CaMg3O4 (Pmmm, no. 47), electrons as charge carriers / HSE06 with spin–orbit coupling / thermopower at 900 K for a doping level of 1e+18 cm⁻³ -503 uV/K / thermopower at 900 K for a doping level of 1e+19 cm⁻³ -307 uV/K / thermopower at 900 K for a doping level of 1e+20 cm⁻³ -132 uV/K
gold(I) sulfide (Pn-3m, no. 224), electrons as charge carriers / r2SCAN with spin–orbit coupling / (PF/τ)_max (300 K) 16 ×10¹⁰ W/(m K² s) / (PF/τ)_max (600 K) 52 ×10¹⁰ W/(m K² s) / (PF/τ)_max (900 K) 91 ×10¹⁰ W/(m K² s)
ZnPt3O6 (Cmmm, no. 65) / DFT-r2SCAN / single-axis rms displacement u_rms (Zn, 0 K) 0.046 Å / single-axis rms displacement u_rms (Pt, 0 K) 0.024 Å / single-axis rms displacement u_rms (O, 0 K) 0.049 Å
InB4O7 (Pmn21) / DFT-r2SCAN / rms vibrational amplitude of In in the a direction at 298 K 0.081 Å / b-axis RMS displacement of In at 298 K 0.100 Å / 298 K rms displacement ⟨u_c²⟩^(1/2) of indium atoms 0.084 Å / rms vibrational amplitude of B in the a direction at 298 K 0.059 Å / b-axis RMS displacement of B at 298 K 0.061 Å / 298 K rms displacement ⟨u_c²⟩^(1/2) of boron atoms 0.059 Å
Ti3O3N2 (Cm, no. 8) / DFT-r2SCAN (remark: signs depend on the cell's orientation) / piezoelectric stress coefficient e31 0.51 C/m2 / piezoelectric stress coefficient e32 0.91 C/m2 / piezoelectric stress coefficient e33 1.13 C/m2 / piezoelectric stress coefficient e35 0.39 C/m2
Cd3BeS4 (P-43m, no. 215) / DFT-r2SCAN / max. phonon frequency 494 cm⁻¹ / maximum ωLO(Γ) 492 cm⁻¹ / average phonon wavenumber 219 cm⁻¹ / Debye temperature ΘD based on the mean phonon frequency ⟨ω⟩ 421 K / widest phononic band gap 118 cm⁻¹ / ZPE 40.8 meV/atom
Mg2Mn(PO4)2 (P2_1/c, no. 14) / r2SCAN+U and HSE06 / static εr 5.8
CuRhF6 (R-3), Rh 3d core level, reference: rhodium, in space group 225 / DFT-r2SCAN / EB referred to the valence-band maximum (VBM) 308.40 eV / core-level shift 1.20 eV / initial-state core-level shift 0.53 eV / final-state contribution to the core-level shift 0.67 eV